Simulation summary

IrPtSn₄ (space group P4/mmm, no. 123), +0.8% isotropic strain within the (001) plane by PBEsol => lowest optical phonon at the zone centre (negative if imaginary) 84.63 cm⁻¹
Al₄AsP₃ (space group Amm2, no. 38) by r2SCAN0 => calculated band gap 2.90 eV
InAl₃P₃Sb (space group R3m, no. 160) by PET-OMAD-S (machine-learned potential) => volume 23.6 Å³ per atom
Y3ScAs3S (space group Amm2) by r2SCAN => mean distance from Y to its 6 nearest neighbours 2.857 Å